compound & symmetry & method & shear modulus [GPa] & Young's modulus [GPa] \\
\hline
Sr2Ca2YbC3P2 & Pnma & r2SCAN meta-GGA & 36 & 89 \\
orthorhombic Pt$_3$Ga$_2$GeSi$_3$ & Pcca & r2SCAN meta-GGA & 43 & 118 \\
orthorhombic ordered HfSn$_{0.5}$Si$_{0.5}$ & Pmma & r2SCAN meta-GGA & 48 & 127 \\
Gd3Al4SiO11N & F222 & r2SCAN meta-GGA & 110 & 276 \\
Ta2Co2GeSi & P-4m2 & r2SCAN meta-GGA & 121 & 304 \\
rhombohedral LaCu$_4$P$_2$ & R$\bar{3}$m & DFT-LDA & 42 & 115 \\
monoclinic Ta$_8$Mo$_4$AsS$_{23}$ & Cm & r2SCAN meta-GGA & 26 & 64 \\
tetragonal CaNi$_2$Ga$_2$ & I4/mmm & r2SCAN meta-GGA & 28 & 76 \\
orthorhombic TaGe$_2$ & Fddd & r2SCAN meta-GGA & 93 & 233 \\
tetragonal ScAg$_3$ & I4/mmm & r2SCAN meta-GGA & 38 & 101 \\
Ca6VMo5O24 & P-1 & r²SCAN+U & 38 & 98 \\
rhombohedral Ca$_3$MnN$_3$ & R$\bar{3}$c & r2SCAN meta-GGA & 50 & 125 \\
rhombohedral YGaF$_6$ & R$\bar{3}$ & r²SCAN+rVV10 & 26 & 57 \\
ZnMoO4 & P2/c & r²SCAN+U+rVV10 & 47 & 127 \\
tetragonal Mg$_2$FeIr$_2$ & P4/nmm & r2SCAN meta-GGA & 70 & 174 \\
Sc4AsS3 & I4/mmm & r²SCAN+rVV10 & 64 & 159 \\
Cu3Cr2IrO6 & C2/m & r²SCAN+U & 51 & 140 \\
triclinic RhTi$_3$V$_4$S$_{14}$ & P1 & r2SCAN meta-GGA & 35 & 86 \\
cubic CdIn$_2$Se$_2$S$_2$ & F$\bar{4}$3m & r2SCAN meta-GGA & 21 & 57 \\
cubic Hf$_3$NbC$_3$N & Pm$\bar{3}$m & r2SCAN meta-GGA & 205 & 491 \\
monoclinic InMoO$_2$ & P2$_1$/m & r²SCAN+rVV10 & 54 & 140 \\
triclinic Co$_8$AlTi$_3$TcSi$_{16}$O$_{51}$ & P1 & r²SCAN+U+rVV10 & 20 & 55 \\
beta-VTeO$_4$ & - & r2SCAN meta-GGA & 30 & 72 \\
SrAgAs & F-43m & DFT (PBEsol) & 11 & 32 \\